formula  system  theory  remark  result
a Ge dangling bond (backed by three Ge) near the interface of Al2O3 on Ge(001)  0.7 Å into the Ge from interface 1, the upper (001) face of Ge against Al2O3, total charge 0, reaction: Ge-H + H2O → Ge-OH + H2  r2SCAN  one path at one site in one model; an end point may not be fully relaxed; the climb out of an intermediate well exceeds this barrier; more than one step, with one saddle converged; not checked against measurements  reverse barrier 0.96 eV
twofold-coordinated O with a dangling bond (bonded to two Hf) near the a-HfO2/monolayer-MoS2 interface  1.2 Å into the amorphous HfO2 from interface 1, total charge 0, reaction: O-H → bare O + H on a nearby anion  HSE06+D3(BJ)  one path at one site in one model; the products have a lower arrangement; not checked against measurements  reverse barrier 0.29 eV; reaction energy 0.56 eV
hydroxylated (101) face of α-cristobalite (SiO2) bearing 4.9 Q³ silanols per nm²  etch step (*NH)SiF2(CH3) + HCl(g) → *NH2 + SiClF2(CH3)(g) (HCl breaking the last Si-N back bond), cell area 1.63 nm²  rev-vdW-DF2//r2SCAN+rVV10  r2SCAN+rVV10 missed its lab check on barriers; a higher saddle may lie on the way; the saddle covers only a later part of the step; the saddle covers only part of the step  reverse barrier from the adsorbed products 0.52 eV
H-terminated Si(001)-(2×1) with nonrebonded SB steps  reaction BH3(g) + H* → BH2* + H2(g) (exchange with a surface group; the two bonds swap partners) at a surface Si atom at a step's edge, 4.73 nm² supercell  ωB97M-V//r2SCAN+rVV10 with a CCSD(T) cluster correction  not checked against measurements; a higher saddle may lie on the way; the saddle covers only a later part of the step; the saddle covers only part of the step  reverse barrier from the adsorbed products 0.14 eV
bare Ta(110)  reaction SiCl4 → SiCl3* + Cl* (dissociative adsorption), 1.23 nm² cell  RPBE//r2SCAN+rVV10  r2SCAN+rVV10 missed its lab check on barriers; other bonds change too  reverse barrier 5.59 eV
S vacancy near the interface of amorphous HfO2 on one-layer WS2  1.5 Å into the monolayer WS2 from interface 2, total charge +1, reaction: H in the S vacancy → the vacancy + H on a nearby anion  HSE06+D3(BJ)  one path at one site in one model; the products have a lower arrangement; not checked against measurements  reverse barrier 2.58 eV; reaction energy -0.69 eV
clean Ir(111)  reaction Hf(NMe2)4 → Hf(NMe2)3* + NMe2* (dissociative adsorption), 1.02 nm² supercell  RPBE//r2SCAN+rVV10  r2SCAN+rVV10 missed its lab check on barriers; a higher saddle may lie on the way; crowded by its periodic images; the saddle covers only a later part of the step; the saddle covers only part of the step  reverse barrier 0.24 eV
ordinary near-interface As–As bond in Al2O3/In0.5Ga0.5As(001) (As-terminated substrate)  1.2 Å into the In0.5Ga0.5As from interface 1, the upper As-terminated (001) face of In0.5Ga0.5As against Al2O3, total charge 0, reaction: among the atoms of As-As + NH3, a step that breaks As-Al, O-Al and N-H and forms As-H  RPBE  one path at one site in one model; a more direct path may be much lower; the products have a lower arrangement; not checked against measurements  reverse barrier 0.96 eV
amorphous Ta2O5 with an areal OH density of 4.7 groups/nm²  reaction O-Hf(C5H5)(NMe2)2* + H2O → O-Hf(C5H5)(NMe2)(OH)* + HNMe2 (co-reactant's ligand exchange; following O-H* + HfCp(NMe2)3 → O-Hf(C5H5)(NMe2)2* + HNMe2; the grafted Hf is bonded to one O of the surface), 1.27 nm² supercell  HSE06-D3(BJ)//r2SCAN+rVV10  r2SCAN+rVV10 missed its lab check on barriers; a higher saddle may lie on the way; a lower path may exist; one patch of a glass that a learned potential made; other bonds change too; the barrier may be largely the molecule's release from another site; the starting surface has a lower form  reverse barrier from the adsorbed products 0.96 eV
2×1-reconstructed Si(001) with rebonded SB steps, otherwise H-terminated  reaction BH3(g) → BH2* + H* (dissociative adsorption) at two neighbouring rebonded atoms at a step's foot (bare Ge and bare Ge), 4.73 nm² supercell  RPBE//r2SCAN+rVV10  r2SCAN+rVV10 missed its lab check on barriers; a higher saddle may lie on the way; the saddle covers only a later part of the step; the saddle covers only part of the step  reverse barrier 0.37 eV
SiO2 on Si0.75Ge0.25(110) pseudomorphic to Si  Si dangling bond (backed by three Si, a centre of the Pb family) near the interface, 0.9 Å into the Si0.75Ge0.25 from interface 1, total charge +1, reaction: Si-H → bare Si + H in a nearby bond  HISS  one path at one site in one model; the same calculation in HSE06 missed its lab check  reverse barrier 0.89 eV
regular Si–O bond in the interfacial region of SiO2 on Si(001)  0.7 Å into the amorphous SiO2 from interface 1, total charge 0, reaction: among the atoms of Si-O + HF, a step that breaks F-H and forms Si-F and O-H  HISS  one path at one site in one model; a more direct path may be much lower; not checked against measurements  reverse barrier 0.41 eV
bare (110) facet of InP  etch step *PH2 + *PH → *P + PH3(g) (PH3 forming from PH2 and a neighbouring PH; once the site has reacted with 3 HCl), 1.47 nm² supercell  rev-vdW-DF2//r2SCAN+rVV10  not checked against measurements; a higher saddle may lie on the way; the initial surface may have a lower form; the reference surface relaxed to a lower form; the saddle covers only a later part of the step; the saddle covers only part of the step  reverse barrier from the adsorbed products 0.25 eV
hydroxylated wurtzite ZnO(0001) with 5.6 bridging OH/nm²  reaction OH* + EtOH → OEt* + H2O (surface group's replacement), 1.08 nm² supercell  rev-vdW-DF2//r2SCAN+rVV10  not checked against measurements; a barrierless path may exist; a higher saddle may lie on the way; a lower path may exist; the polar slab has an unscreened field; the product isn't quite the equation's; the saddle covers only a later part of the step; the saddle covers only part of the step  reverse barrier from the adsorbed products 0.04 eV
Ge dangling bond back-bonded to three Ge atoms near the GeO2/Ge(001) interface  0.9 Å into the Ge from interface 1, total charge 0, reaction: Ge• + H2O → Ge-OH + H  RPBE  one path at one site in one model; the bonds that change differ from those named; the released atom ends up bonded, not free; may include a change elsewhere in the stack; not checked against measurements  reverse barrier 0.27 eV
a Si dangling bond (backed by two C and one N) near the interface of nitrided SiO2 on 4H-SiC(11-20)  0.6 Å into the 4H-SiC from interface 1, total charge 0, reaction: Si• + H2O → Si-OH + H  RPBE  one path at one site in one model; the bonds that change differ from those named; not checked against measurements  reverse barrier 0.61 eV
Ge dangling bond back-bonded to three Ge atoms near the SiO2/Ge(001) interface  0.7 Å into the Ge from interface 1, total charge 0, reaction: Ge• + NH3 → Ge-NH2 + H  r2SCAN  one path at one site in one model; the released atom ends up bonded, not free; the bonds that change differ from those named; the end differs between HSE06 and r2SCAN; not checked against measurements  reverse barrier 0.91 eV
hydroxylated hexagonal La2O3(0001) with a surface OH concentration of 10.0 × 10¹⁴ cm⁻²  reaction O-H* + TaCl5 → O-TaCl4* + HCl (first ligand exchange), 1.20 nm² supercell  rev-vdW-DF2//r2SCAN+rVV10  r2SCAN+rVV10 missed its lab check on barriers; a higher saddle may lie on the way; the saddle covers only a later part of the step; the saddle covers only part of the step; the saddle may be that of another motion  reverse barrier from the adsorbed products 0.06 eV
H-covered InN(0001)  reaction Al(CH3)3(g) + H* → Al(CH3)2* + CH4(g) (exchange with a surface group; the molecule's C atom bonds to the surface group's H atom, and the rest of the molecule stays on the surface) at a surface In atom, H on three top atoms in four, 1.30 nm² cell  r2SCAN+rVV10  not checked against measurements; a carrier lies partly on the slab's underside; the barrier may be largely the molecule's release from another site; the product isn't quite the equation's  reverse barrier from the adsorbed products 1.71 eV
clean Co(0001)  reaction AlCl3 → AlCl2* + Cl* (dissociative adsorption), 0.84 nm² supercell  RPBE//r2SCAN+rVV10  r2SCAN+rVV10 missed its lab check on barriers; a barrierless path may exist; a higher saddle may lie on the way; other bonds change too; the saddle covers only a later part of the step; the saddle covers only part of the step; the saddle may be that of another motion  reverse barrier 0.25 eV
regular Si-O bond near the interface of an amorphous SiO2 film on β-Ga2O3(-201)  1.7 Å into the amorphous SiO2 from interface 1, total charge 0, reaction: Si-O + HF → Si-F + H-O  HISS  one path at one site in one model; the bonds that change differ from those named; an end point may not be fully relaxed; the top is that of the reactants' approach, before the bond breaks; not checked against measurements  reverse barrier 2.00 eV
O vacancy near the a-Al2O3/ZnO(11-20) interface  0.5 Å into the ZnO from interface 1, total charge +2, reaction: H in the O vacancy + H on a nearby anion → the vacancy + H2  HISS  one path at one site in one model; not checked against measurements  reverse barrier 0.14 eV
otherwise H-covered GaN(0001)  reaction SiH4(g) + NH2* → NH(SiH3)* + H2(g) (exchange with a surface group; the two bonds swap partners) at a surface Ga atom, H on three top atoms in four, a neighbouring Ga bears H, 1.05 nm² cell  RPBE//r2SCAN+rVV10  not checked against measurements; a higher saddle may lie on the way; the saddle covers only a later part of the step; the saddle covers only part of the step; the surface rearranged as it relaxed  reverse barrier from the adsorbed products 0.41 eV
otherwise clean In0.25Ga0.75N(10-10) surface  reaction Mg(C5H5)2(g) + NH2* → NH(MgC5H5)* + C5H6(g) (exchange with a surface group; the two bonds swap partners) at a surface Ga atom, neighbouring N site occupied by H, cell area 1.39 nm²  RPBE//r2SCAN+rVV10  not checked against measurements; a higher saddle may lie on the way; a lower path may exist; crowded by its periodic images; one random arrangement of the alloy; the saddle covers only a later part of the step; the saddle covers only part of the step  reverse barrier from the adsorbed products 0.44 eV